Relaxed structures from a DFT study of Mo(CO)6 adsorbed on Si(100)-(2×1), with one F on each dimer atom

They can include metastable forms and reference structures, such as a clean host or a free molecule. Learned potentials proposed many of the starting structures, and made any amorphous part.

A slab (C6F8H16MoO6Si56), relaxed in r2SCAN+rVV10 with the first 32 atoms held:
93
Lattice="10.8715 0 0 0 10.8715 0 0 0 31" pbc="T T F"
H 0.805 0.805 5.004
H 6.24 0.804 5
H 1.912 1.912 5.004
H 7.35 1.914 5
H 3.523 3.523 5.004
H 8.957 3.522 5
H 4.63 4.63 5.004
H 10.068 4.632 5
H 0.804 6.24 5
H 6.241 6.241 5.004
H 7.348 7.348 5.004
H 1.914 7.35 5
H 3.522 8.957 5
H 8.959 8.959 5.004
H 4.632 10.068 5
H 10.066 10.066 5.004
Si 0 0 5.927
Si 5.436 0 5.927
Si 2.718 2.718 5.927
Si 8.154 2.718 5.927
Si 0 5.436 5.927
Si 5.436 5.436 5.927
Si 2.718 8.154 5.927
Si 8.154 8.154 5.927
Si 4.077 1.359 7.286
Si 9.513 1.359 7.286
Si 1.359 4.077 7.286
Si 6.795 4.077 7.286
Si 4.077 6.795 7.286
Si 9.513 6.795 7.286
Si 1.359 9.513 7.286
Si 6.795 9.513 7.286
Si 8.135 0.02 8.642
Si 5.456 2.699 8.642
Si 10.853 2.738 8.644
Si 8.174 5.417 8.643
Si 2.698 5.455 8.643
Si 0.019 8.133 8.643
Si 5.416 8.173 8.642
Si 2.737 10.851 8.642
Si 1.361 1.359 9.931
Si 4.077 4.075 9.93
Si 6.795 6.796 9.931
Si 9.511 9.512 9.93
Si 6.796 1.361 10.068
Si 9.518 4.082 10.069
Si 1.354 6.789 10.069
Si 4.075 9.511 10.068
Si 2.719 2.717 11.259
Si 5.436 5.435 11.256
Si 8.154 8.154 11.259
Si 0 10.87 11.256
Si 5.436 0 11.456
Si 8.159 2.722 11.456
Si 0 5.436 11.474
Si 2.713 8.148 11.457
Si 9.569 1.306 12.723
Si 4.025 1.411 12.725
Si 1.42 4.015 12.737
Si 6.743 4.133 12.724
Si 4.129 6.737 12.725
Si 9.452 6.856 12.737
Si 6.847 9.46 12.725
Si 1.302 9.563 12.726
Si 2.223 0.491 13.927
Si 0.513 2.197 13.927
Si 4.945 3.212 13.928
Si 3.238 4.922 13.93
Si 7.634 5.949 13.929
Si 5.927 7.659 13.927
Si 10.358 8.672 13.932
Si 8.648 10.38 13.928
O 0.002 5.437 14.957
F 2.605 0.102 15.433
F 5.335 2.829 15.433
F 5.538 8.041 15.433
F 8.266 10.77 15.433
F 0.126 2.538 15.451
F 2.895 5.306 15.454
F 7.978 5.565 15.453
F 10.738 8.326 15.456
C 10.87 5.421 16.11
O 2.251 3.127 17.868
O 8.608 3.119 17.883
C 1.447 3.926 17.998
C 9.41 3.921 18
O 2.252 7.636 18.014
O 8.603 7.634 17.969
Mo 10.863 5.376 18.11
C 1.447 6.832 18.085
C 9.407 6.83 18.062
C 10.853 5.311 20.188
O 10.847 5.269 21.326

A slab (C6F8H16MoO6Si56), relaxed in r2SCAN+rVV10 with the first 32 atoms held:
93
Lattice="10.8715 0 0 0 10.8715 0 0 0 31" pbc="T T F"
H 0.805 0.805 5.004
H 6.24 0.804 5
H 1.912 1.912 5.004
H 7.35 1.914 5
H 3.523 3.523 5.004
H 8.957 3.522 5
H 4.63 4.63 5.004
H 10.068 4.632 5
H 0.804 6.24 5
H 6.241 6.241 5.004
H 7.348 7.348 5.004
H 1.914 7.35 5
H 3.522 8.957 5
H 8.959 8.959 5.004
H 4.632 10.068 5
H 10.066 10.066 5.004
Si 0 0 5.927
Si 5.436 0 5.927
Si 2.718 2.718 5.927
Si 8.154 2.718 5.927
Si 0 5.436 5.927
Si 5.436 5.436 5.927
Si 2.718 8.154 5.927
Si 8.154 8.154 5.927
Si 4.077 1.359 7.286
Si 9.513 1.359 7.286
Si 1.359 4.077 7.286
Si 6.795 4.077 7.286
Si 4.077 6.795 7.286
Si 9.513 6.795 7.286
Si 1.359 9.513 7.286
Si 6.795 9.513 7.286
Si 8.135 0.02 8.642
Si 5.456 2.699 8.642
Si 10.853 2.738 8.643
Si 8.174 5.417 8.643
Si 2.698 5.455 8.643
Si 0.019 8.134 8.643
Si 5.416 8.173 8.642
Si 2.737 10.852 8.642
Si 1.361 1.359 9.931
Si 4.077 4.075 9.93
Si 6.795 6.796 9.93
Si 9.511 9.512 9.93
Si 6.797 1.361 10.068
Si 9.518 4.082 10.069
Si 1.354 6.789 10.069
Si 4.075 9.511 10.068
Si 0 0 11.256
Si 2.719 2.718 11.26
Si 5.436 5.436 11.256
Si 8.153 8.154 11.259
Si 5.436 0 11.455
Si 8.159 2.723 11.456
Si 0 5.436 11.473
Si 2.713 8.149 11.456
Si 9.57 1.307 12.724
Si 4.026 1.411 12.725
Si 1.421 4.016 12.737
Si 6.743 4.134 12.724
Si 4.129 6.738 12.724
Si 9.452 6.856 12.737
Si 6.847 9.461 12.725
Si 1.302 9.564 12.725
Si 2.224 0.491 13.927
Si 0.513 2.198 13.929
Si 4.945 3.213 13.927
Si 3.238 4.923 13.929
Si 7.634 5.949 13.929
Si 5.927 7.659 13.927
Si 10.358 8.673 13.93
Si 8.648 10.381 13.927
O 0.003 5.439 14.959
F 2.606 0.102 15.433
F 5.336 2.831 15.433
F 5.537 8.041 15.433
F 8.266 10.771 15.433
F 0.13 2.541 15.453
F 2.896 5.308 15.453
F 7.978 5.564 15.452
F 10.74 8.33 15.454
C 0.001 5.433 16.112
O 8.634 3.138 17.931
O 2.278 3.187 17.909
O 8.59 7.655 17.938
C 9.429 3.949 18.032
C 1.467 3.981 18.025
C 9.4 6.859 18.044
O 2.231 7.704 17.98
Mo 10.869 5.419 18.113
C 1.436 6.89 18.062
C 10.865 5.399 20.192
O 10.864 5.386 21.331

A slab (C6F8H16MoO6Si56), relaxed in r2SCAN+rVV10 with the first 32 atoms held:
93
Lattice="10.8715 0 0 0 10.8715 0 0 0 31" pbc="T T F"
H 0.805 0.805 5.004
H 6.24 0.804 5
H 1.912 1.912 5.004
H 7.35 1.914 5
H 3.523 3.523 5.004
H 8.957 3.522 5
H 4.63 4.63 5.004
H 10.068 4.632 5
H 0.804 6.24 5
H 6.241 6.241 5.004
H 7.348 7.348 5.004
H 1.914 7.35 5
H 3.522 8.957 5
H 8.959 8.959 5.004
H 4.632 10.068 5
H 10.066 10.066 5.004
Si 0 0 5.927
Si 5.436 0 5.927
Si 2.718 2.718 5.927
Si 8.154 2.718 5.927
Si 0 5.436 5.927
Si 5.436 5.436 5.927
Si 2.718 8.154 5.927
Si 8.154 8.154 5.927
Si 4.077 1.359 7.286
Si 9.513 1.359 7.286
Si 1.359 4.077 7.286
Si 6.795 4.077 7.286
Si 4.077 6.795 7.286
Si 9.513 6.795 7.286
Si 1.359 9.513 7.286
Si 6.795 9.513 7.286
Si 8.138 0.016 8.647
Si 5.46 2.694 8.641
Si 10.86 2.733 8.643
Si 8.164 5.422 8.639
Si 2.695 5.46 8.642
Si 0.019 8.136 8.647
Si 5.42 8.166 8.643
Si 2.732 10.862 8.64
Si 4.079 4.077 9.917
Si 9.515 9.512 9.945
Si 1.366 1.364 9.951
Si 9.509 4.079 10.043
Si 6.79 6.789 9.95
Si 4.075 9.518 10.044
Si 6.797 1.357 10.071
Si 1.359 6.797 10.074
Si 0.006 0 11.278
Si 2.74 2.734 11.266
Si 5.42 5.415 11.268
Si 8.154 8.149 11.277
Si 8.17 2.722 11.445
Si 10.853 5.428 11.442
Si 2.727 8.175 11.444
Si 5.433 10.857 11.446
Si 9.562 1.306 12.74
Si 4.01 1.389 12.712
Si 1.391 4.007 12.697
Si 6.768 4.145 12.71
Si 4.147 6.765 12.7
Si 9.469 6.848 12.744
Si 6.849 9.463 12.74
Si 1.308 9.558 12.748
Si 2.211 0.499 13.943
Si 0.501 2.211 13.935
Si 7.661 5.942 13.94
Si 5.947 7.652 13.937
Si 8.658 10.368 13.942
Si 5.356 2.801 14.017
Si 2.729 5.424 14.009
Si 10.368 8.658 13.951
F 1.653 6.49 14.574
F 6.303 1.852 14.883
O 4.517 3.647 15.172
F 8.006 5.532 15.448
F 2.62 0.164 15.453
F 0.149 2.599 15.451
C 3.591 4.58 15.455
F 5.566 8.005 15.454
F 10.688 8.335 15.485
F 8.312 10.713 15.465
O 10.805 5.231 16.849
O 2.907 8.258 16.78
C 1.057 5.152 17.027
C 3.009 7.139 16.982
Mo 3.088 5.12 17.399
C 3.104 3.107 17.832
C 5.109 5.165 17.794
O 3.134 1.987 18.044
O 6.232 5.175 17.991
C 2.684 5.563 19.403
O 2.501 5.77 20.508
